Calculated properties

When the (110) surface of Si2N2O [Cmc21] (9.4 Å film) is calculated with PBE+D3, the E_vac − E_VBM is 6.68 eV.

We ran revPBE+D3(BJ) on a (010)-oriented beta-LiAsSe2 surface (8.1 Å thick film) and found that its E_vac − E_VBM is 5.17 eV.

When a (110)-oriented MgO surface [Fm-3m, cubic] (13.5 Å thick film) is calculated with DFT-LDA, the E_vac − E_VBM is 4.60 eV. In the lab, MgO (Fm-3m) shows an ionisation energy of 9.1 eV (UPS).

We ran HSE06@PBE on a (010)-oriented AlInP2 surface [Cm, monoclinic] (10.0 Å thick film) and found that its E_vac − E_VBM is 5.88 eV.

When a (010)-oriented InAl5P6 surface [Cm, monoclinic] (17.6 Å thick film) is calculated with DFT (PBE), the E_vac − E_VBM is 5.63 eV.

We ran vdW-DF-cx on a sheet of HfZrS4 [C2/m] (1 layer) and found that its E_vac − E_VBM is 6.49 eV.

When the (11-20) surface of Ga2NAs [R3m] (5.4 Å film) is calculated with DFT (PBEsol), the E_vac − E_VBM is 4.95 eV.

We ran DFT (PBEsol) on a (001)-oriented β-BeO surface (4.0 Å thick film) and found that its E_vac − E_VBM is 6.73 eV.

When the (11-20) surface of CuNbO3 [R-3c] (10.3 Å film) is calculated with rev-vdW-DF2, the E_vac − E_VBM is 5.84 eV.

When the (11-20) surface of Ga2NP [R3m] (5.3 Å film) is calculated with DFT (PBEsol), the E_vac − E_VBM is 5.24 eV.

We ran PBE+D3(BJ) on As substituting for Te (site 3 of 3) in a sheet of Al2TeSe (16.7% As) and found that its E_vac − E_VBM is 5.08 eV.

When the (11-20) surface of In2Ga3P5 [R3m] (5.9 Å film) is calculated with DFT-LDA, the E_vac − E_VBM is 5.45 eV.

When a (100)-oriented Cd3SSeTe surface [Imm2, orthorhombic] (8.9 Å thick film) is calculated with DFT (PBEsol), the E_vac − E_VBM is 5.47 eV.

When a (11-20)-oriented YLuAsBi surface [R3m, rhombohedral] (6.3 Å thick film) is calculated with DFT (PBE), the E_vac − E_VBM is 3.91 eV.

When a (11-20)-oriented CuPt-ordered AlGaAs2 surface (12.1 Å thick film) is calculated with HSE06@PBE, the E_vac − E_VBM is 5.49 eV.

When the (110) surface of cubic BAs [F-43m] (15.3 Å film) is calculated with DFT (PBE), the E_vac − E_VBM is 5.08 eV.

We ran DFT (PBE) on the (100) surface of Sn2SSe [Pmn21] (4.1 Å film) and found that its E_vac − E_VBM is 4.91 eV.

When a (110)-oriented zinc-blende AlP surface (9.7 Å thick film) is calculated with HSE06@PBE, the E_vac − E_VBM is 6.19 eV.

When a (110) film of BP (≈10 Å thick, P → As substitution at the outermost P sites) is calculated with DFT (PBEsol), the E_vac − E_VBM is 5.20 eV.

When a (110)-oriented antifluorite Rb2Se surface (17.2 Å thick film) is calculated with PBE+D3, the E_vac − E_VBM is 3.37 eV.

When a (100)-oriented BiSi2NbO8 surface [I-4m2, tetragonal] (3.4 Å thick film) is calculated with r2SCAN meta-GGA, the E_vac − E_VBM is 6.75 eV.

We ran HSE06@PBE on a (001)-oriented rutile GeO2 surface [P42/mnm, tetragonal] (4.4 Å thick film) and found that its E_vac − E_VBM is 8.32 eV.

When a sheet of Janus SnSSe (2 layers thick) is calculated with HSE06@PBE (remark: doubtful), the E_vac − E_VBM is 6.31 eV.

When a (010)-oriented baddeleyite TiO2 surface (9.7 Å thick film) is calculated with DFT (PBEsol), the E_vac − E_VBM is 4.16 eV. As measured, TiO2 (phase not stated) has an ionisation energy of 7.3 eV.